DFT results

| formula | symmetry | system | method | remark | calculated band gap [eV] |
|---|---|---|---|---|---|
| Ta2Ag | Fmmm | - | WC | - | 0.00 |
| Ge$_2$Sb$_2$Se$_5$ | Cm | [100] axis strained uniaxially by +1.5% | SOGGA | - | 0.00 |
| NiTlSe | C2/m | - | HISS | - | 0.00 |
| Pt$_4$Ni | I4/mmm | - | DFT-PBEsol | - | 0.00 |
| CaBiSe$_2$Br | C2/m | - | DFT-HSE06 | - | 2.28 |
| PtSe$_5$SF$_2$ | P1 | - | evGW@r²SCAN | - | 2.01 |
| C16H20S2 | P-1 | - | r²SCAN+D3(BJ) | - | 2.70 |
| Co$_2$Ru$_4$Ni$_6$Cu$_3$ | C2/m | uniaxial [010] strain of -2.25%, laterally clamped | HSE12 | doubtful: the cell isn't fully relaxed | 0.00 |
| AuPd$_3$ | Cmmm | - | DFT-HSE06 | doubtful: it relaxed to a cell whose proportions differ from the given one's by over 8% | 0.00 |
| CaSc2FeSe6 | R-3 | - | sX-LDA | - | 0.00 |
| Ta$_3$Co$_3$Cu$_4$ | P3m1 | - | PBEsol+DMFT | - | 0.00 |
| Cd$_4$Zn$_4$Se$_7$Te | Pmm2 | +3% [001]/[100] shear strain | DFT-HSE06 | - | 1.59 |
| Ta$_2$Mo$_2$CN$_3$ | P3m1 | [0001] axis strained uniaxially by +1% | DFT-PBEsol | - | 0.00 |
| VOF | P4$_1$2$_1$2 | - | HSE03 | - | 2.18 |
| BaLu2PdO5 | P4/mbm | - | DFT-HSE06 | - | 3.84 |
| Tl3SeO3F3 | R3 | on the lattice of Tl3TeO3F3 | revPBE0 | - | 3.87 |